{"formula": "monolayer of WS2", "case": "recoil ejection of S from the surface, kick 25° from the outward normal at a random open azimuth to the S atom, which has 3 S-W bonds to the surface and is outermost, 1.39 nm² cell at 0 K, one trajectory after a recoil of 6.614 eV", "xc": "r2SCAN molecular dynamics", "rise of the S (at 10.34 fs) [Å]": 0.56, "rise of the S (at 21.75 fs) [Å]": 1.02, "rise of the S (at 43.32 fs) [Å]": 1.54, "rise of the S (at 77.3 fs) [Å]": 2.02, "rise of the S (at 124.01 fs) [Å]": 2.54, "rise of the S (at 174.97 fs) [Å]": 3.04}